First-principles data

Formula & Case & Functional & Remark & Bader atomic charge Q(Zn) of the reacting atom in the transition-state structure [e] & Bader atomic charge Q(Cl) of the reacting atom in the transition-state structure [e] & Bader atomic charge Q(O) of the reacting atom in the transition-state structure [e] & Bader atomic charge Q(H) of the reacting atom in the transition-state structure [e] \\
\hline
β-Ga$_2$O$_3$(010), hydroxylated, terminal OH 5.8 nm⁻², bridging OH 5.8 nm⁻² & reaction O-ZnCl* + H2O → O-Zn(OH)* + HCl (co-reactant's ligand exchange; following O-H* + ZnCl2 → O-ZnCl* + HCl; the grafted Zn is bonded to one O and two OH of the surface), 1.37 nm² supercell & r2SCAN+rVV10 & the reference surface relaxed to a lower form & 1.36 & -0.58 & -1.19 & 0.48 \\